Computed values

At the BEEF-vdW level, a Pt substitutional on Al in β-Mn-type Al2CMo3 (doped with 12.5% platinum) (remark: doubtful: the cells may differ in a second way, such as a distortion that only some of them made, so their differences needn't come from the stated change) shows an electronic DOS in a window of about ±0.4 eV centered on the Fermi energy of 0.630 states/eV per atom.

At the DFT-r2SCAN level, a Sn substitutional on Co in D019 Co3Mo (1 out of 18) (remark: doubtful) shows an a-axis lattice constant of 5.123 Å, a lattice constant c of 4.173 Å, an avg. dopant–NN distance (12 neighbors) of 2.642 Å and a ΔV/V (per-atom volumes) of 4.125 %.

At the r2SCAN+rVV10 level, a Pt substitutional on Co in Al2CoLaMg (P4/mmm) (1 out of 8) shows a substitutional energy of -1.4 eV.

According to DFT-HSE06, BaNiSn (001) (P2_13) (d_slab = 13.7 Å) (remark: doubtful: it includes the strain energy of another functional's geometry) has a γ_surf of 0.8 J/m².

According to r2SCAN-L, N2PW3 (R32) has an electronic DOS in a window of about ±0.4 eV centered on the Fermi energy of 0.576 states/eV per atom.

According to DFT (LDA), FePdTe2 (11-20) (P-3m1) (d_slab = 8.0 Å) has a net magnetic moment μ of 0.7 μB per atom.

At the DFT-PBEsol level, Ge2Ru3V2 (R3m) shows a cell volume per atom of 14 A^3/atom.

According to rev-vdW-DF2, a 2D form of Hf2STe3 (C2/m) (N = 3 layers) has an electronic DOS in a window of about ±0.2 eV centered on the Fermi energy of 0.190 states/eV per atom.

According to DFT-HSE06, Cs2F6Fe (11-20) (P-3m1) (d_slab = 9.1 Å) has a net magnetic moment μ of 0.4 μB per atom.

At the DFT-r2SCAN level, Br4Cl2HfIn2 (C2/m) shows a heat of formation of -1.5 eV/atom.

At the DFT-PBEsol level, Au2Nb (001) (Cmcm) (d_slab = 12.0 Å) shows an electronic DOS in a window of about ±0.2 eV centered on the Fermi energy of 0.555 states/eV per atom.

According to MS-B86bl, Al2Ir3Mo (P4/mmm) (remark: doubtful: it includes the strain energy of another functional's geometry) has a heat of formation of -0.7 eV/atom.